r2SCAN run on Pd2InGa (space group P63/mmc) finished: theoretical density = 9.62 g/cc, formation energy ΔEcp relative to the most competing phases = 10 meV atom⁻¹, E_coh = 3.96 eV atom⁻¹, DOS at EF = 0.25 per eV per atom
r²SCAN+rVV10 run on Ba2Pb(OH)6 (space group R-3, rhombohedral) finished: theoretical density = 5.36 g/cc, formation energy ΔEcp relative to the most competing phases = 30 meV atom⁻¹, E_coh = 4.26 eV atom⁻¹
r2SCAN run on HoMgGa intermetallic (space group P-62m, hexagonal) finished: theoretical density = 6.52 g/cc, formation energy ΔEcp relative to the most competing phases = -50 meV atom⁻¹, DOS at EF = 0.11 per eV per atom
r2SCAN run on K3Ta(O2)4 (space group I-42m, tetragonal) finished: theoretical density = 3.93 g/cc, formation energy ΔEcp relative to the most competing phases = 122 meV atom⁻¹, E_coh = 4.34 eV atom⁻¹
r2SCAN run on cubic Ca3PCl3 finished: theoretical density = 2.33 g/cc, formation energy ΔEcp relative to the most competing phases = -26 meV atom⁻¹, E_coh = 4.25 eV atom⁻¹
r2SCAN run on Hf2NiPt (space group P21/m), no spin finished: theoretical density = 14.56 g/cc, E_coh = 6.60 eV atom⁻¹, DOS at EF = 0.558 per eV per atom
r²SCAN+rVV10 run on osmium phosphide OsP (space group Pnma, orthorhombic) finished: theoretical density = 13.18 g/cc, E_coh = 6.30 eV atom⁻¹, DOS at EF = 0.15 per eV per atom
r²SCAN+rVV10 run on AuInTe2 (space group I-42m) finished: theoretical density = 7.05 g/cc, formation energy ΔEcp relative to the most competing phases = 7 meV atom⁻¹, E_coh = 3.14 eV atom⁻¹
r2SCAN run on vanadium chromium boride VCrB4 (space group P6/mmm, hexagonal) finished: theoretical density = 5.15 g/cc, formation energy ΔEcp relative to the most competing phases = -1 meV atom⁻¹, E_coh = 6.05 eV atom⁻¹, DOS at EF = 0.32 per eV per atom
r²SCAN+rVV10 run on manganese gallium iodide MnGaI (space group P-3m1, trigonal) finished: theoretical density = 5.61 g/cc, formation energy ΔEcp relative to the most competing phases = 228 meV atom⁻¹, E_coh = 2.92 eV atom⁻¹, DOS at EF = 0.24 per eV per atom
PBE run on copper scandium titanium sulfide CuScTiS4 (space group Imma, orthorhombic) finished: theoretical density = 3.53 g/cc, formation energy ΔEcp relative to the most competing phases = -14 meV atom⁻¹, E_coh = 4.92 eV atom⁻¹, DOS at EF = 0.06 per eV per atom
r²SCAN+U run on lithium iron fluoride LiFeF4 (space group P2/c, monoclinic) finished: theoretical density = 3.24 g/cc, formation energy ΔEcp relative to the most competing phases = 32 meV atom⁻¹
PBE run on Li2AuBi intermetallic (space group Cmcm, orthorhombic) finished: theoretical density = 8.15 g/cc, formation energy ΔEcp relative to the most competing phases = 31 meV atom⁻¹, E_coh = 2.63 eV atom⁻¹, DOS at EF = 0.089 per eV per atom
r²SCAN+rVV10 run on Gd(OH)2Br (space group P21/m, monoclinic) finished: theoretical density = 5.93 g/cc, formation energy ΔEcp relative to the most competing phases = -43 meV atom⁻¹, E_coh = 4.89 eV atom⁻¹
r2SCAN run on Na2PdGe (space group P63/mmc) finished: theoretical density = 4.31 g/cc, E_coh = 2.77 eV atom⁻¹, DOS at EF = 0.65 per eV per atom
r²SCAN+rVV10 run on potassium bismuth chloride KBi2Cl7 (space group P1, triclinic) finished: theoretical density = 3.83 g/cc, formation energy ΔEcp relative to the most competing phases = 51 meV atom⁻¹, E_coh = 2.94 eV atom⁻¹
r2SCAN run on ZrTa6B4C5 (space group P-6m2) finished: theoretical density = 12.51 g/cc, formation energy ΔEcp relative to the most competing phases = 18 meV atom⁻¹, E_coh = 8.02 eV atom⁻¹, DOS at EF = 0.20 per eV per atom
vdW-DF-cx run on thorium telluride ThTe3 (space group P21/m, monoclinic) finished: theoretical density = 7.45 g/cc, formation energy ΔEcp relative to the most competing phases = 17 meV atom⁻¹ [observed: density = 7.44 g/cm³ (ZrSe3 type, monoclinic, X-ray density, X-ray diffraction)]
r²SCAN+rVV10 run on cobalt iron telluride CoFeTe2 (space group P-3m1, trigonal) finished: theoretical density = 7.76 g/cc, formation energy ΔEcp relative to the most competing phases = 156 meV atom⁻¹, E_coh = 3.74 eV atom⁻¹, DOS at EF = 0.45 per eV per atom
PBE run on Zr2Bi intermetallic (space group C2/m, monoclinic) finished: theoretical density = 9.01 g/cc, formation energy ΔEcp relative to the most competing phases = -10 meV atom⁻¹, E_coh = 5.31 eV atom⁻¹, DOS at EF = 0.87 per eV per atom
r²SCAN+U run on manganese chromium oxide MnCr2O6 (space group P21, monoclinic) finished: theoretical density = 5.04 g/cc, DOS at EF = 0.123 per eV per atom
PBE run on cesium lanthanum iron iodide CsLaFeI7 (space group R3m, rhombohedral) finished: theoretical density = 4.03 g/cc, formation energy ΔEcp relative to the most competing phases = 78 meV atom⁻¹, E_coh = 2.86 eV atom⁻¹
r2SCAN run on strontium titanium bismuth oxide SrTi2Bi2O (space group P4/mmm, tetragonal) finished: theoretical density = 7.37 g/cc, formation energy ΔEcp relative to the most competing phases = 22 meV atom⁻¹, E_coh = 4.45 eV atom⁻¹, DOS at EF = 0.19 per eV per atom
r2SCAN run on calcite-type InBO3 (space group R-3c, rhombohedral) finished: theoretical density = 5.49 g/cc, formation energy ΔEcp relative to the most competing phases = -90 meV atom⁻¹, E_coh = 5.71 eV atom⁻¹
r2SCAN run on manganese nickel copper arsenide Mn2NiCuAs2 (space group P-62m, hexagonal) finished: theoretical density = 7.36 g/cc, E_coh = 3.77 eV atom⁻¹, DOS at EF = 0.32 per eV per atom
PBE run on dysprosium palladium silicide DyPd2Si (space group Pnma, orthorhombic) finished: theoretical density = 9.44 g/cc, formation energy ΔEcp relative to the most competing phases = -42 meV atom⁻¹, DOS at EF = 0.37 per eV per atom
r2SCAN run on lutetium carbide Lu3C4 (space group P4/mmm, tetragonal), spin polarization neglected finished: theoretical density = 10.01 g/cc, E_coh = 6.68 eV atom⁻¹, DOS at EF = 0.25 per eV per atom
r2SCAN run on barium strontium zirconium oxide Ba2SrZr2O7 (space group Cmc21, orthorhombic) finished: theoretical density = 5.78 g/cc, formation energy ΔEcp relative to the most competing phases = 35 meV atom⁻¹, E_coh = 6.55 eV atom⁻¹
r²SCAN+U run on BaFe2O4 (space group Ama2) finished: theoretical density = 4.58 g/cc [observed: BaFe2O4 (hexagonal, P63/mmc): density = 4.78 g/cm³ (298 K, X-ray)]
r2SCAN run on La2SnTe3 (space group P-4m2) finished: theoretical density = 6.71 g/cc, formation energy ΔEcp relative to the most competing phases = 59 meV atom⁻¹, E_coh = 4.50 eV atom⁻¹, DOS at EF = 0.05 per eV per atom
r²SCAN+rVV10 run on KSi2O4I (space group P21/m) finished: theoretical density = 2.79 g/cc, formation energy ΔEcp relative to the most competing phases = 53 meV atom⁻¹, E_coh = 5.59 eV atom⁻¹
r²SCAN+rVV10 run on RbBePS4 (space group I-4, tetragonal) finished: theoretical density = 2.53 g/cc, formation energy ΔEcp relative to the most competing phases = -1 meV atom⁻¹, E_coh = 3.88 eV atom⁻¹